DFT results

* MgZrO3 [R-3]: derived from first-order quasi-harmonic phonons in HSE06 (with r²SCAN's k-mesh correction) absolute difference between the HSE06 mean linear thermal expansion coefficient at 300 K and 17 × 10⁻⁶/K 8.32 10⁻⁶/K
* La2MgTiO6 [P21/c]: derived from first-order quasi-harmonic phonons in HSE06 (with r²SCAN's k-mesh correction) absolute difference between the HSE06 mean linear thermal expansion coefficient at 300 K and 17 × 10⁻⁶/K 8.54 10⁻⁶/K
* MgZn3Te4 [I-42m]: derived from first-order quasi-harmonic phonons in HSE06 (with r²SCAN's k-mesh correction) absolute difference between the HSE06 mean linear thermal expansion coefficient at 300 K and 17 × 10⁻⁶/K 8.72 10⁻⁶/K